Relaxed structures from a DFT study of an Al vacancy near the interface of pseudomorphic Al0.25Ga0.75N on GaN(0001)

They can include metastable forms and reference structures, such as a clean host or a free molecule. Learned potentials proposed many of the starting structures, and made any amorphous part.

A periodic cell (Al39Ga280N320, charge +2, net moment 1 μB), relaxed in HSE06:
639
Lattice="12.7344 11.0283 0 -12.7344 11.0283 0 0 0 25.7721" pbc="T T T"
N -9.544 12.871 0.64
N 0.015 1.84 0.683
N -4.771 4.598 0.706
N -1.581 4.594 0.702
N 1.601 4.591 0.691
N 4.78 4.595 0.703
N -6.364 7.359 0.662
N -3.178 7.356 0.708
N 0.006 7.351 0.664
N 3.188 7.356 0.712
N 6.373 7.355 0.67
N -11.134 10.124 0.683
N -7.957 10.121 0.69
N -4.769 10.111 0.711
N -1.589 10.11 0.711
N 1.598 10.11 0.711
N 4.778 10.111 0.711
N 7.966 10.113 0.708
N 11.148 10.115 0.697
N -6.365 12.87 0.702
N -3.178 12.87 0.67
N 0.005 12.873 0.711
N 3.188 12.871 0.665
N 6.373 12.873 0.707
N 9.56 12.87 0.655
N -4.77 15.627 0.717
N -1.583 15.629 0.711
N 1.595 15.63 0.708
N 4.782 15.629 0.706
N -3.177 18.389 0.71
N 0.007 18.392 0.657
N 3.188 18.394 0.701
Ga -3.178 3.674 1.332
Ga 0.008 3.677 1.34
Ga 3.19 3.673 1.335
Ga -4.777 6.44 1.336
Ga -1.582 6.436 1.336
Ga 1.592 6.435 1.334
Ga 4.785 6.44 1.339
Ga -9.547 9.2 1.339
Ga -6.365 9.19 1.333
Ga 0.005 9.185 1.338
Ga 6.372 9.19 1.339
Ga 9.557 9.197 1.347
Ga -11.129 11.957 1.331
Ga -7.959 11.955 1.335
Ga -4.764 11.953 1.339
Ga -1.589 11.952 1.34
Ga 1.602 11.953 1.337
Ga 4.775 11.955 1.336
Ga 7.97 11.955 1.333
Ga 11.146 11.955 1.327
Ga -3.174 14.703 1.343
Ga 3.188 14.704 1.335
Ga 6.371 14.709 1.347
Ga -4.773 17.471 1.342
Ga -1.579 17.472 1.336
Ga 1.592 17.471 1.332
Ga 4.784 17.47 1.334
Ga 0.007 20.222 1.327
Ga -3.178 9.191 1.352
Ga 3.188 9.194 1.352
Ga -6.361 14.708 1.35
Ga 0.007 14.709 1.35
N -3.18 3.676 3.287
N 0.005 3.676 3.29
N 3.186 3.674 3.287
N -4.776 6.438 3.29
N -1.588 6.434 3.29
N 1.592 6.432 3.289
N 4.779 6.434 3.292
N -9.549 9.197 3.289
N -6.368 9.193 3.288
N -3.183 9.192 3.301
N 0.002 9.188 3.293
N 3.185 9.19 3.301
N 6.37 9.19 3.293
N 9.555 9.195 3.297
N -1.592 11.949 3.295
N 1.596 11.949 3.293
N -11.136 11.953 3.283
N -7.96 11.952 3.287
N -4.773 11.951 3.292
N 4.776 11.95 3.291
N 7.965 11.952 3.288
N 11.147 11.953 3.282
N -6.366 14.706 3.299
N -3.181 14.704 3.296
N 0.003 14.707 3.3
N 3.186 14.705 3.29
N 6.369 14.708 3.297
N -4.774 17.465 3.295
N -1.586 17.467 3.29
N 1.593 17.467 3.287
N 4.778 17.467 3.288
N 0.005 20.223 3.282
Ga 0.003 1.84 3.928
Ga -4.773 4.598 3.929
Ga -1.59 4.596 3.928
Ga 1.595 4.596 3.931
Ga 4.777 4.596 3.934
Ga -6.366 7.356 3.933
Ga -3.182 7.352 3.932
Ga 0.002 7.352 3.935
Ga 3.185 7.351 3.932
Ga 6.369 7.354 3.936
Ga -11.141 10.114 3.928
Ga -7.957 10.113 3.931
Ga -4.775 10.111 3.932
Ga -1.589 10.11 3.934
Ga 1.592 10.111 3.933
Ga 4.778 10.112 3.932
Ga 7.961 10.113 3.929
Ga 11.147 10.114 3.926
Ga -9.548 12.868 3.936
Ga -6.365 12.867 3.934
Ga -3.181 12.868 3.937
Ga 0.002 12.867 3.932
Ga 3.186 12.869 3.933
Ga 6.369 12.868 3.928
Ga 9.554 12.869 3.93
Ga -4.772 15.626 3.934
Ga -1.589 15.627 3.932
Ga 1.595 15.628 3.929
Ga 4.776 15.627 3.929
Ga -3.18 18.383 3.931
Ga 0.003 18.385 3.93
Ga 3.185 18.384 3.927
N 0 1.838 5.885
N -4.775 4.597 5.886
N -1.591 4.595 5.885
N 1.592 4.594 5.887
N 4.773 4.593 5.889
N 3.182 7.35 5.889
N -6.368 7.355 5.888
N -3.184 7.352 5.888
N 0 7.35 5.89
N 6.365 7.351 5.891
N -11.143 10.112 5.884
N -7.96 10.111 5.887
N -4.778 10.11 5.889
N -1.593 10.108 5.89
N 1.59 10.108 5.889
N 4.774 10.109 5.888
N 7.957 10.11 5.885
N 11.143 10.111 5.883
N -9.552 12.866 5.89
N -6.369 12.866 5.89
N -3.186 12.866 5.892
N -0.001 12.866 5.888
N 3.182 12.867 5.888
N 6.366 12.867 5.885
N 9.551 12.867 5.885
N -4.778 15.622 5.89
N -1.594 15.624 5.888
N 1.591 15.626 5.886
N 4.774 15.626 5.885
N -3.185 18.381 5.887
N 0 18.383 5.885
N 3.183 18.384 5.884
Ga -3.184 3.677 6.522
Ga -0.001 3.676 6.525
Ga 3.182 3.676 6.528
Ga -4.777 6.434 6.524
Ga -1.593 6.432 6.525
Ga 1.591 6.431 6.527
Ga 4.773 6.432 6.527
Ga -9.552 9.192 6.524
Ga -6.369 9.192 6.526
Ga -3.185 9.19 6.526
Ga -0.001 9.189 6.526
Ga 3.182 9.189 6.525
Ga 6.365 9.19 6.523
Ga 9.55 9.191 6.52
Ga -11.144 11.948 6.526
Ga -7.96 11.947 6.528
Ga -4.778 11.947 6.528
Ga -1.593 11.947 6.526
Ga 1.59 11.947 6.524
Ga 4.774 11.947 6.522
Ga 7.957 11.948 6.52
Ga 11.142 11.948 6.521
Ga -6.369 14.704 6.528
Ga -3.185 14.704 6.526
Ga 0 14.705 6.522
Ga 3.183 14.706 6.522
Ga 6.366 14.706 6.521
Ga -4.777 17.461 6.524
Ga -1.593 17.462 6.521
Ga 1.592 17.463 6.521
Ga 4.774 17.463 6.523
Ga -0.001 20.22 6.521
N -3.187 3.677 8.48
N -0.003 3.675 8.486
N 3.179 3.673 8.487
N -4.78 6.434 8.482
N -1.596 6.431 8.484
N 1.588 6.428 8.486
N 4.77 6.428 8.486
N -9.554 9.191 8.485
N -6.373 9.191 8.485
N -3.189 9.189 8.487
N -0.004 9.187 8.483
N 3.179 9.185 8.485
N 6.362 9.187 8.48
N 9.546 9.189 8.48
N -11.147 11.946 8.485
N -7.964 11.946 8.487
N -4.782 11.946 8.487
N -1.597 11.945 8.483
N 1.587 11.944 8.481
N 4.771 11.945 8.479
N 7.954 11.946 8.477
N 11.139 11.947 8.479
N -6.373 14.701 8.49
N -3.189 14.702 8.483
N -0.003 14.703 8.482
N 3.18 14.704 8.479
N 6.363 14.705 8.481
N -4.781 17.458 8.482
N -1.596 17.459 8.478
N 1.589 17.462 8.479
N 4.771 17.463 8.481
N -0.004 20.218 8.479
Ga -0.006 1.836 9.117
Ga -4.779 4.596 9.115
Ga -1.597 4.594 9.118
Ga 1.589 4.593 9.122
Ga 4.769 4.592 9.124
Ga -3.188 7.349 9.118
Ga -0.004 7.349 9.118
Ga 3.179 7.347 9.121
Ga 6.362 7.349 9.115
Ga -6.372 7.353 9.116
Ga -11.148 10.107 9.116
Ga -7.963 10.109 9.122
Ga -4.782 10.108 9.122
Ga -1.595 10.107 9.118
Ga 1.586 10.107 9.117
Ga 4.771 10.108 9.115
Ga 7.952 10.108 9.111
Ga 11.138 10.108 9.111
Ga -9.556 12.864 9.119
Ga -6.373 12.863 9.124
Ga -3.188 12.863 9.117
Ga -0.004 12.863 9.115
Ga 3.179 12.865 9.111
Ga 6.362 12.864 9.112
Ga 9.545 12.866 9.11
Ga -4.779 15.621 9.12
Ga -1.597 15.621 9.113
Ga 1.589 15.623 9.113
Ga 4.77 15.624 9.114
Ga -3.189 18.377 9.112
Ga -0.004 18.378 9.11
Ga 3.18 18.379 9.117
N -0.01 1.833 11.08
N -4.78 4.597 11.075
N -1.598 4.592 11.081
N 1.589 4.589 11.087
N 4.764 4.588 11.089
N -3.189 7.347 11.08
N -0.004 7.345 11.077
N 3.176 7.341 11.084
N 6.357 7.345 11.074
N -6.374 7.355 11.076
N -11.153 10.106 11.079
N -7.965 10.112 11.087
N -4.787 10.109 11.085
N -1.595 10.105 11.079
N 1.583 10.105 11.077
N 4.769 10.106 11.075
N 7.946 10.107 11.071
N 11.135 10.107 11.072
N -9.56 12.861 11.082
N -6.378 12.859 11.09
N -3.193 12.86 11.076
N -0.007 12.859 11.075
N 3.176 12.864 11.068
N 6.358 12.863 11.072
N 9.541 12.865 11.068
N -4.783 15.617 11.082
N -1.602 15.619 11.073
N 1.588 15.623 11.073
N 4.766 15.626 11.074
N -3.193 18.372 11.071
N -0.007 18.376 11.067
N 3.177 18.38 11.079
Ga -3.193 3.672 11.708
Ga -0.007 3.672 11.707
Ga 3.176 3.666 11.722
Ga -4.785 6.434 11.713
Ga -1.596 6.431 11.714
Ga 1.584 6.426 11.719
Ga 4.77 6.427 11.718
Ga -9.558 9.189 11.706
Ga -6.377 9.188 11.719
Ga -3.19 9.187 11.703
Ga -0.006 9.183 11.714
Ga 3.176 9.185 11.7
Ga 6.357 9.183 11.708
Ga 9.539 9.185 11.691
Ga -11.154 11.942 11.707
Ga -7.972 11.947 11.723
Ga -4.782 11.946 11.719
Ga -1.6 11.944 11.712
Ga 1.587 11.945 11.709
Ga 4.765 11.945 11.707
Ga 7.949 11.945 11.704
Ga 11.127 11.945 11.704
Ga -6.375 14.699 11.711
Ga -3.189 14.697 11.71
Ga -0.005 14.7 11.695
Ga 3.178 14.7 11.707
Ga 6.359 14.703 11.696
Ga -4.785 17.458 11.709
Ga -1.598 17.457 11.704
Ga 1.583 17.459 11.707
Ga 4.771 17.461 11.712
Ga -0.011 20.21 11.704
N 9.534 9.182 13.641
N -0.006 14.699 13.647
N 6.358 14.704 13.648
N -3.193 3.641 13.674
N 3.174 3.621 13.702
N -0.003 3.669 13.669
N -1.568 6.444 13.681
N 1.556 6.431 13.692
N 4.795 6.432 13.69
N -4.817 6.455 13.679
N -0.006 9.144 13.68
N 6.353 9.145 13.673
N -9.559 9.196 13.668
N -6.385 9.164 13.692
N -3.194 9.188 13.656
N 3.174 9.179 13.653
N -11.136 11.954 13.676
N -8.011 11.968 13.702
N -4.763 11.964 13.692
N -1.631 11.958 13.678
N 1.614 11.958 13.673
N 4.735 11.959 13.671
N 7.973 11.96 13.667
N 11.095 11.959 13.671
N -6.379 14.696 13.674
N -3.191 14.662 13.675
N 3.177 14.667 13.671
N -4.816 17.471 13.674
N -1.573 17.471 13.667
N 1.555 17.477 13.672
N 4.797 17.482 13.678
N -0.016 20.176 13.67
Ga -0.021 1.826 14.28
Ga -4.788 4.596 14.284
Ga -1.601 4.589 14.288
Ga 1.589 4.579 14.306
Ga 4.764 4.581 14.303
Al -0.005 7.342 14.281
Ga 3.175 7.347 14.292
Al 6.358 7.344 14.274
Al -6.378 7.356 14.28
Ga -3.191 7.351 14.289
Ga -11.165 10.1 14.279
Ga -7.974 10.116 14.305
Ga -4.781 10.105 14.293
Ga -1.598 10.102 14.289
Ga 1.586 10.103 14.287
Ga 4.763 10.104 14.284
Ga 7.945 10.104 14.278
Ga 11.12 10.099 14.272
Al -9.589 12.845 14.282
Ga -6.383 12.862 14.304
Al -3.191 12.861 14.276
Ga -0.006 12.863 14.284
Al 3.175 12.863 14.27
Ga 6.354 12.867 14.282
Al 9.53 12.864 14.264
Ga -4.779 15.618 14.286
Ga -1.596 15.616 14.281
Ga 1.584 15.618 14.282
Ga 4.768 15.622 14.284
Ga -3.193 18.375 14.278
Al -0.012 18.37 14.263
Ga 3.173 18.38 14.287
N -4.815 4.585 16.245
N 0.007 7.329 16.183
N 6.354 7.336 16.174
N -6.381 7.373 16.181
N -11.149 10.077 16.25
N -1.625 10.081 16.25
N 1.616 10.083 16.247
N 4.732 10.086 16.244
N 7.969 10.087 16.238
N 11.085 10.081 16.23
N -9.636 12.816 16.216
N -3.197 12.858 16.177
N -0.007 12.896 16.244
N 3.174 12.865 16.168
N 6.351 12.905 16.241
N 9.524 12.866 16.161
N -4.809 15.599 16.247
N -1.566 15.598 16.241
N 1.557 15.606 16.241
N 4.797 15.615 16.245
N -3.194 18.407 16.238
N -0.015 18.366 16.16
N -0.035 1.853 16.25
N 1.586 4.535 16.3
N 4.781 4.542 16.293
N -1.559 4.565 16.253
N -3.185 7.382 16.25
N 3.177 7.372 16.256
N -8.011 10.135 16.3
N -4.755 10.091 16.258
N -6.406 12.893 16.293
N 3.173 18.43 16.251
Ga -3.198 3.666 16.838
Al -0.008 3.653 16.839
Ga -4.793 6.444 16.845
Ga -1.589 6.427 16.847
Ga 4.772 6.427 16.846
Al -9.575 9.2 16.838
Al -3.187 9.185 16.846
Ga 0 9.169 16.847
Al 3.176 9.182 16.844
Ga 6.351 9.177 16.841
Al 9.525 9.18 16.831
Ga -4.776 11.945 16.848
Ga -1.6 11.942 16.845
Ga 1.593 11.946 16.844
Ga 4.756 11.949 16.843
Ga 7.941 11.948 16.839
Ga 11.086 11.933 16.827
Ga -3.181 14.691 16.844
Al -0.001 14.7 16.838
Ga 3.178 14.696 16.843
Al 6.356 14.709 16.839
Ga -4.787 17.461 16.843
Ga -1.597 17.454 16.84
Ga 1.575 17.463 16.838
Ga 4.771 17.473 16.845
Ga -0.044 20.185 16.827
Ga 3.189 3.587 16.86
Ga 1.59 6.414 16.856
Ga -6.382 9.2 16.856
Ga -11.23 11.899 16.904
Ga -8.032 11.996 16.86
Al -6.357 14.707 16.853
N 0.033 3.601 18.733
N -3.193 9.188 18.741
N 3.178 9.168 18.739
N 9.524 9.184 18.724
N -9.6 9.265 18.733
N -6.315 14.73 18.745
N 0.007 14.702 18.732
N 6.36 14.717 18.733
N -3.189 3.64 18.798
N -1.551 6.425 18.806
N 1.592 6.362 18.822
N 4.804 6.427 18.81
N -4.824 6.477 18.804
N 0.007 9.12 18.806
N 6.353 9.147 18.8
N -6.423 9.229 18.821
N 11.068 11.947 18.784
N -4.757 11.971 18.811
N -1.622 11.953 18.804
N 1.624 11.957 18.803
N 4.735 11.963 18.801
N 7.973 11.967 18.798
N -3.167 14.662 18.804
N 3.184 14.672 18.801
N -4.806 17.485 18.803
N -1.565 17.475 18.8
N 1.555 17.491 18.797
N 4.79 17.513 18.804
N -0.043 20.168 18.784
N 3.337 3.351 18.964
N -8.161 12.242 18.964
Ga 0.004 1.74 19.33
Ga -11.226 10.172 19.329
Ga -4.792 4.605 19.403
Ga -1.586 4.563 19.404
Al 0.012 7.318 19.408
Ga 3.186 7.347 19.42
Al -6.387 7.383 19.407
Ga -3.181 7.353 19.408
Al 6.374 7.358 19.408
Ga -4.77 10.11 19.42
Ga -1.591 10.091 19.409
Ga 1.597 10.098 19.409
Ga 4.76 10.104 19.408
Ga 7.948 10.108 19.403
Ga 11.098 10.092 19.391
Al -3.165 12.865 19.41
Ga 0.005 12.871 19.407
Al 3.18 12.868 19.405
Ga 6.354 12.881 19.404
Al 9.527 12.868 19.399
Ga -4.726 15.645 19.42
Ga -1.569 15.618 19.408
Ga 1.589 15.623 19.404
Ga 4.775 15.636 19.404
Ga -3.182 18.392 19.405
Al -0.009 18.374 19.4
Ga 3.16 18.411 19.403
Ga 1.567 4.511 19.452
Ga 4.892 4.615 19.452
Ga -8.041 10.132 19.451
Ga -6.286 12.952 19.452
N -9.133 13.106 19.568
N -9.377 12.965 20.952
N 0.027 1.87 21.295
N 0.012 7.341 21.294
N -6.367 7.369 21.292
N 6.381 7.362 21.295
N -11.102 10.123 21.295
N 11.11 10.096 21.348
N -3.163 12.871 21.297
N 3.187 12.872 21.294
N 9.556 12.872 21.287
N 0.007 18.392 21.288
N -4.804 4.585 21.359
N -1.545 4.566 21.355
N 1.58 4.564 21.371
N 4.859 4.603 21.379
N -3.175 7.387 21.363
N 3.193 7.387 21.371
N -7.99 10.115 21.37
N -4.735 10.096 21.371
N -1.615 10.087 21.364
N 1.628 10.089 21.365
N 4.745 10.094 21.365
N 7.993 10.099 21.36
N -6.315 12.931 21.379
N 0.009 12.907 21.363
N 6.368 12.912 21.361
N -4.778 15.619 21.372
N -1.545 15.613 21.364
N 1.567 15.615 21.361
N 4.809 15.619 21.36
N -3.174 18.427 21.362
N 3.183 18.441 21.354
Ga 3.229 3.736 21.938
Ga -11.166 11.937 21.897
Ga 11.129 11.95 21.949
Ga -7.883 11.957 21.938
Ga -0.008 20.216 21.949
Ga -3.184 3.672 21.966
Al 0.004 3.668 21.958
Ga -4.781 6.443 21.968
Ga -1.578 6.433 21.968
Ga 1.592 6.449 21.978
Ga 4.804 6.474 21.989
Al -9.555 9.203 21.957
Ga -6.351 9.183 21.977
Al -3.171 9.187 21.974
Ga 0.008 9.178 21.971
Al 3.188 9.197 21.975
Ga 6.372 9.195 21.973
Al 9.549 9.197 21.968
Ga -4.721 11.949 21.989
Ga -1.579 11.95 21.973
Ga 1.607 11.954 21.971
Ga 4.77 11.958 21.97
Ga 7.965 11.959 21.967
Al -6.32 14.729 22.002
Ga -3.157 14.701 21.98
Al 0.013 14.708 21.972
Ga 3.189 14.701 21.969
Al 6.368 14.713 21.967
Ga -4.767 17.482 21.979
Ga -1.577 17.472 21.971
Ga 1.588 17.472 21.967
Ga 4.783 17.476 21.966
N 0.01 3.674 23.841
N -9.548 9.204 23.841
N -11.069 11.992 23.837
N -3.177 3.642 23.917
N 3.203 3.629 23.872
N 1.567 6.449 23.923
N -4.807 6.46 23.921
N -1.55 6.451 23.92
N 4.819 6.459 23.932
N 0.007 9.148 23.924
N -6.364 9.163 23.922
N -3.177 9.192 23.863
N 3.189 9.191 23.865
N 6.374 9.156 23.925
N 9.559 9.199 23.858
N -7.99 11.989 23.872
N -4.73 11.971 23.932
N -1.617 11.968 23.926
N 1.633 11.969 23.925
N 4.747 11.971 23.924
N 8.001 11.974 23.92
N 11.126 11.977 23.901
N -6.348 14.715 23.876
N -3.17 14.67 23.931
N 0.009 14.709 23.863
N 3.19 14.671 23.923
N 6.372 14.712 23.859
N -4.8 17.49 23.93
N -1.548 17.491 23.923
N 1.565 17.491 23.918
N 4.812 17.492 23.919
N 0.014 20.196 23.901
Ga 0.013 1.85 24.509
Ga -4.777 4.598 24.528
Ga -1.583 4.594 24.526
Ga 1.595 4.59 24.516
Ga 4.797 4.601 24.531
Al -6.364 7.358 24.539
Ga -3.178 7.358 24.531
Al 0.005 7.352 24.541
Ga 3.19 7.364 24.538
Al 6.379 7.362 24.548
Ga -11.127 10.119 24.508
Ga -7.961 10.116 24.516
Ga -4.76 10.108 24.538
Ga -1.588 10.107 24.534
Ga 1.601 10.11 24.533
Ga 4.776 10.113 24.533
Ga 7.969 10.115 24.531
Ga 11.145 10.115 24.521
Al -9.533 12.877 24.522
Ga -6.35 12.882 24.531
Al -3.168 12.872 24.549
Ga 0.009 12.876 24.533
Al 3.189 12.871 24.539
Ga 6.372 12.878 24.529
Al 9.558 12.873 24.531
Ga -4.757 15.633 24.544
Ga -1.573 15.629 24.535
Ga 1.595 15.627 24.53
Ga 4.784 15.627 24.528
Ga -3.173 18.396 24.534
Al 0.009 18.391 24.532
Ga 3.188 18.393 24.525
